First-principles data

Formula & Case & Theory & Remark & Harmonic wavenumber [cm-1] \\
\hline
α-cristobalite SiO₂(101) with a single-silanol density of 4.9 nm⁻² & band of the O-H stretch of weakly hydrogen-bonded OH bonded to B (one mode per cell) at the reacting site before the step B-O-H* + Hf(NMe2)4 → B-O-Hf(NMe2)3* + HNMe2 (earlier: BCl3 binds at O-H and loses Cl as HCl, then H2O replaces the grafted group's Cl with OH, releasing HCl (twice)), cell area 1.6 nm² & PBEsol & such values missed their lab check in r2SCAN+rVV10 & 3593 \\